monoclinic ZrO2 (P2_1/c, No. 14), N substituting for O complexed with the O vacancy, charge 0, spin 1/2, on the O site with 4 Zr at a mean 2.21 Å and the O site with 3 Zr at a mean 2.09 Å, about C1 symmetry, nucleus: Zr with 5 O at 2.09 to 2.18 Å and 1 N at 2.12 Å, 4.14 Å from the atom with the most spin | DD-PBE0 on HSE06 geometries (remark: hardly checked against measurements for such a metal; much of the isotropic part may be the PAW potential's error; the isotropic part is numerically unsure by about 3 MHz; the orbital term is left out, and may be large; the isotropic part lacks core polarization) | ⁹¹Zr Fermi contact term A_iso -30.4 MHz
Si(111), with one H on each top Si atom, after adsorbing 5.2 HCl per nm², 1.15 nm² cell | r²SCAN+rVV10 (remark: a rebuilt layer, which a real surface needn't reach) | mean net atomic charge (Bader) of added Cl with 1 Si neighbours -0.77 e | mean Cl-Si bond length for added Cl bonded to 1 Si 2.058 Å
t-phase HfO2 (space group P42/nmc) with 6.25 cation% Y and 6.25 cation% Nb, stress-free, Hf28Y2Nb2O64 SQS supercell, one configuration | r²SCAN+rVV10 (remark: this method missed its lab check; the tetragonal cell is distorted, and is tetragonal only on average; the cell is held, and may deform if free) | mean static relative permittivity at constant strain 50.1 | ε_min^S (static, smallest principal value) 20.3 | ε_2^S (static, ε_1^S ≤ ε_2^S ≤ ε_3^S, principal values) 57.6 | greatest principal value of the static relative permittivity tensor at zero strain change 72.2
single N-for-O substitution in amorphous-phase Ga2O3, at the oxygen site whose three bonds to gallium measured 1.79, 1.86 and 1.98 Å before defect formation | HSE06 (remark: a learned potential made the glass; not checked against measurements, and a related check on crystals missed; a single hole may be bound too weakly; one site in one model) | (+1/0) donor level below the conduction band 2.25 eV | (0/-1) acceptor level below the conduction band 1.33 eV | (+1/0) donor level above the valence band 1.18 eV | (0/-1) acceptor level above the valence band 2.11 eV
W(100) without adsorbates, one impact of a neutral 8 eV He atom, incident along the normal, on a line that passes 0.35 Å from W 1.5 Å below the top and 1.87 Å from W 3.1 Å below the top, slab at 0 K | r²SCAN molecular dynamics (remark: not checked against measurements; one trajectory, not a mean) | kinetic energy retained by the reflected helium 7.12 eV | retained energy fraction of reflected He 89.0 % | polar emission angle of reflected helium, measured from the target normal 21 ° | deflection angle of the reflected He from its incoming direction 159 °
gaseous PtI3, name: platinum triiodide | ωB97M-V//ωB97X-D3(BJ) | ΔE for anion relaxation from the neutral equilibrium structure -0.33 eV
NiSi (Pnma, No. 62), Mn substituting for Si | r2SCAN | partial charge on manganese from Bader analysis 0.80 e | Mn site moment, m(Mn) 3.92 μ_B | relaxation volume 2.7 Å3 | shortest Mn-Ni interatomic distance 2.41 Å | shortest Mn-Si interatomic distance 2.67 Å
amorphous In-Ga-Zn-O (In:Ga:Zn = 2:1:3), In atom (bonded to 5 O and 1 H; to 6 O without the defect; 2.28 Å from the defect) at an O vacancy holding one H (charge +1; as H on metal; the missing O was bonded to 2 In, 1 Ga and 1 Zn; nearest metals In at 2.1 Å, In at 2.3 Å, Ga at 2.3 Å, Zn at 3.0 Å and Zn at 3.4 Å) | HSE06 on r²SCAN geometries (remark: such values missed their lab check, which had only other elements; a learned potential made the glass; the sign means little, as η is near 1) | ¹¹⁵In nuclear quadrupole coupling constant (C_Q) -281 MHz
the Σ19 (32-50)[0001] symmetric tilt grain boundary in hcp Ru | PBEsol + Landauer transport (remark: the same calculation in r2SCAN missed its lab check; a lower structure may exist) | specific resistance 0.411 fΩ m² | average reflection probability R 37.6 % | area-normalised Landauer conductance, G/A 0.9139 ×10¹⁵ S/m²
amorphous HfO2 surface with an OH density of 6.7 nm⁻², reaction C3H9OSi* + H2O → C3H10OSi + OH* at a full inhibitor layer of methoxytrimethylsilane (bound by SiMe3(OMe) + H* → SiC3H9* + CH4O; 2.5 per nm²), lateral cell area 1.19 nm², under 10 Pa of gas | transition-state theory on rev-vdW-DF2//r²SCAN+rVV10 (remark: r2SCAN+rVV10 missed its lab check on layers' densities and losses; one patch of a glass that a learned potential made) | Arrhenius activation energy at 250 °C, relative to the adsorbed state 0.88 eV | log k (base 10, k in s⁻¹) for the surface reaction from the adsorbed state at 250 °C 3.9 | log10 of the reverse rate constant in s⁻¹ at 250 °C 9.0 | Arrhenius desorption energy E_des of the gaseous product, T = 250 °C 0.51 eV | log10 of the desorption rate constant of the gaseous product in s⁻¹ at 250 °C 12.2 | log10 of the probability of reaction per gas-surface collision at 250 °C -5.4
an N vacancy near the interface of Si3N4 on the polar faces of GaN, 4.0 Å into the amorphous Si3N4 from interface 2, the N face, (000-1), of GaN against Si3N4, at a site bonded to 3 Si | HISS (remark: one site in one model; a metastable level in HSE06; the same calculation in HSE06 missed its lab check) | energy of the +2/+1 transition level relative to the valence-band edge of GaN 1.69 eV | energy of the +1/0 transition level relative to the valence-band edge of GaN 4.04 eV
clean (111) facet of Cu, reaction HfCp(NMe2)3 → C11H22HfN3* + H* (by C-H scission; HfCp(NMe2)3 = (cyclopentadienyl)tris(dimethylamido)hafnium) at a full inhibitor layer of 1,2,4-triazole (bound by triazole → C2H2N3* + ½ H2; 5.4 per nm²), lateral cell area 1.48 nm², under 10 Pa of gas | transition-state theory on rev-vdW-DF2//r²SCAN+rVV10 (remark: not checked against measurements; an unconfirmed saddle; the inhibitors move aside, over an unknown barrier; with estimated vibrations) | Arrhenius activation energy at 250 °C, relative to the adsorbed state 1.40 eV | log k (base 10, k in s⁻¹) for the surface reaction from the adsorbed state at 250 °C -0.4 | log10 of the reverse rate constant in s⁻¹ at 250 °C -1.6 | log10 of the probability of reaction per gas-surface collision at 250 °C -7.9
interstitial O in amorphous In-Ga oxide (In:Ga = 3:1), charge -1, with O bonded to Ga at 1.94 Å, In at 2.17 Å, In at 2.18 Å | r2SCAN (remark: a learned potential made the glass) | net Bader charge of that oxygen atom -1.08 e
gaseous NbFCl⁻, triplet, anion of: chlorofluoroniobium | B2GP-PLYP-D3(BJ)//ωB97X-D3(BJ) (remark: the singlet is spin-contaminated, so the true gap is probably about twice this; a ground state's spin is unsure) | singlet energy relative to the triplet (without ZPE) 0.23 eV
amorphous In-Ga-Zn-O (In:Ga:Zn = 4:2:3), O atom (of a hydroxyl; neighbours In at 2.26 Å (which has 5 O), In at 2.27 Å (6 O), In at 2.31 Å (4 O); H at 0.997 Å; 1.0 Å from the defect) at an O vacancy holding two H (charge +2; as one H on metal and a hydroxyl; the missing O was bonded to 3 In; nearest metals In at 2.0 Å, In at 2.2 Å, In at 2.2 Å, Ga at 3.0 Å and Zn at 3.1 Å) | LAK on r²SCAN geometries (remark: such values missed their lab check; a learned potential made the glass) | nuclear quadrupole coupling constant C_Q of ¹⁷O -4.47 MHz | EFG tensor asymmetry 0.39
GeHCl2⁺ + H + 2e⁻ channel in electron ionization of gaseous GeH2Cl2 | r²SCAN-D4//ωB97X-D3(BJ) (remark: not checked against measurements) | reaction threshold energy from thermochemistry at 0 K 11.54 eV
freestanding (100)-oriented rutile TiO2 (P42/mnm) film 6 cation layers thick, 2×2 slab model with a 54 Å² cross section, 5 H2O added to each of its two faces | LDA on r²SCAN+rVV10 geometries (remark: the same calculation in r2SCAN+rVV10 missed its lab check) | surface formation energy (mean of both faces, relative to the crystal and free H2O at 0 K) -0.90 J/m² | reaction energy per H2O taken up by the bare film (negative if exothermic) -1.335 eV
amorphous In-Ga-Zn-O (In:Ga:Zn = 1:3:6), O atom (bonded to 1 Ga and 2 Zn; 3.03 Å from the defect) at an O vacancy holding one H (charge -1; as H on metal; the missing O was bonded to 1 Ga and 3 Zn; nearest metals Zn at 1.4 Å, Zn at 1.4 Å, Zn at 1.6 Å, Zn at 3.4 Å and Zn at 3.4 Å) | r2SCAN (remark: not checked against measurements; a learned potential made the glass; metals trap two of the electrons, and in HSE06 such forms are almost never as stable as charge +1; without the cell's charged background, about 0.2 eV higher per unit of positive charge; with the core hole its sign may differ) | initial-state oxygen 1s core-electron binding energy minus its mean value in the film without defects -0.49 eV | initial-state ΔBE(O 1s) vs. the same atom without the defect -0.17 eV
gas-phase DEA reaction Ge(O)H + e⁻ → GeO + H⁻ | PBE0-D3(BJ)//ωB97X-D3(BJ) (remark: not checked against measurements) | reaction threshold energy from thermochemistry at 0 K 0.16 eV
the aqueous equilibrium [Au(H2O)2]⁺ + SO3²⁻ ⇌ [Au(SO3)(H2O)]⁻ + H2O, ligand, in any protonation state: sulfite | LC-ωPBE-D3(BJ)/SMD//B3LYP-D4 with no outer waters (remark: the same calculation in ωB97M-V/SMD missed its lab check; the method's mean absolute error on like measurements is 8.8 log units) | log K for binding at 25 °C 29.8
SbF2⁺ + F + 2e⁻ channel in electron ionization of gaseous SbF3 | r²SCAN-D4//ωB97X-D3(BJ) (remark: not checked against measurements) | reaction threshold energy from thermochemistry at 0 K 13.68 eV
the gas-phase reaction SF4 → SF3 + F | PBE0-D3(BJ) | reactant S-F distance to the leaving group 1.651 Å | total Wiberg-Mayer bond order to the leaving ligand 0.60 | k_rel (relaxed force constant) of the bond undergoing dissociation 314 N/m | Bader charge of the leaving ligand in the reactant -0.67 e | unrelaxed electronic dissociation energy 459 kJ mol⁻¹
the gas-phase ion-pair formation e⁻ + CoBr(CO)2 → Co(CO)2⁺ + Br⁻ + e⁻ | PBE0-D3(BJ)//ωB97X-D3(BJ) (remark: not checked against measurements) | reaction threshold energy from thermochemistry at 0 K 6.99 eV
gas-phase reaction Sn(OiPr)4 → SnH(OiPr)3 + Me2CO | PBE0-D3(BJ) | absolute wavenumber of the transition state's imaginary normal mode 728 cm^-1 | TS C-H bond distance (cleaving bond) 1.581 Å | TS Sn-O bond distance (cleaving bond) 2.194 Å | TS Sn-H bond distance (bond being made) 1.862 Å
reaction SiF2N(CH3)2* → SiFN(CH3)2* + F* on Ru/Si-terminated CsCl-type RuSi(110) | optB88-vdW//rev-vdW-DF2 (remark: not checked against measurements) | ΔE_rxn (species adsorbed separately) 0.66 eV
β-Si3N4, Ge substituting for N, most stable configuration of each charge state | HSE06 (remark: not checked against measurements) | ΔE^f (q = -1, E_F = E_v, hydrostatic, ΔV/V_0 = -1.5%) 292 meV | ΔE^f (q = -1, E_F = E_v, hydrostatic, ΔV/V_0 = +1.5%) -302 meV | change in defect formation energy at -2% biaxial strain in the (001) plane for charge state -1, with the Fermi level at the VBM 475 meV | change in defect formation energy at +2% biaxial strain in the (001) plane for charge state -1, with the Fermi level at the VBM -552 meV | change in defect formation energy at -1% strain under uniaxial stress along [100] for charge state -1, most favorable orientation, Fermi level at the VBM -119 meV | change in defect formation energy at +1% strain under uniaxial stress along [100] for charge state -1, most favorable orientation, Fermi level at the VBM -228 meV
clean amorphous InGaZnO4 surface, Cl atom (bonded to Si; Cl-Si 2.12 Å; one of 3 alike) of intact adsorbed Si2Cl6, adsorbate coverage of 0.86 per nm² | HSE06 ΔSCF on r²SCAN+rVV10 geometries (remark: not checked against measurements; one small patch, and a learned potential made the glass; at best metastable, as a reacted form is lower) | Cl 2p3/2 XPS chemical shift referenced to the Cl atom bonded to Si in the free Si2Cl6 molecule -1.45 eV
P4mm BaTiO3(001) slab between two RuO2-terminated SrRuO3(001) electrodes held at the same potential, 17 cation planes thick, ending in BaO, cubic perovskite SrRuO3 strained to fit the film, abrupt single-domain model, with La in place of all the outermost cations at its top interface, polarized away from the top interface | PBEsol with a finer k-mesh on r²SCAN+rVV10 geometries (remark: the same calculation in HSE06 missed its lab check; sensitive to spin; a band edge is near the Fermi level in r2SCAN+rVV10, so carriers may spill into the film) | φ_Bn at the interface where P points from the electrode into the film 0.22 eV | conduction-band offset from the electrode Fermi level (P toward the interface) 0.00 eV | Φ_p (P pointing away from the interface) 1.60 eV | hole Schottky barrier height with polarization pointing toward the interface 1.82 eV
Si3H8* + I* -> SiH3SiH2SiH2* + HI* step on the Si-terminated tetragonal MoSi2(112) slab | RPBE//rev-vdW-DF2 (remark: not checked against measurements) | ΔE_rxn (species adsorbed separately) 0.68 eV
amorphous In-Ga-Zn-O (In:Ga:Zn = 2:2:1), O atom (bonded to 3 Ga; 3.28 Å from the defect) at interstitial H (charge +1; as a hydroxyl; nearest metals Ga at 2.2 Å, Ga at 2.5 Å, Ga at 2.7 Å, In at 2.8 Å and Ga at 3.3 Å) | r2SCAN (remark: such values missed their lab check; a learned potential made the glass) | nuclear quadrupole coupling constant C_Q of ¹⁷O 4.44 MHz | EFG tensor asymmetry 0.11
amorphous In-Ga-Zn-O (In:Ga:Zn = 1:1:2), Zn atom (bonded to 4 O; 3.42 Å from the defect) at an O vacancy (charge 0; the missing O was bonded to 2 Ga and 1 Zn; nearest metals Ga at 1.4 Å, Ga at 1.4 Å, Zn at 2.1 Å, In at 3.1 Å and Zn at 3.2 Å) | r2SCAN (remark: such values missed their lab check; a learned potential made the glass) | ⁶⁷Zn quadrupolar coupling constant C_Q -18.3 MHz | EFG tensor asymmetry 0.52
gaseous SbH, name: antimony monohydride | CCSD(T)//ωB97X-D3(BJ) (remark: not checked against measurements) | vertical ionisation energy (VIE) 8.62 eV | adiabatic ionization energy 8.63 eV | electron affinity at the fixed neutral geometry 1.21 eV | electron affinity (adiabatic) 1.22 eV | anion VDE 1.21 eV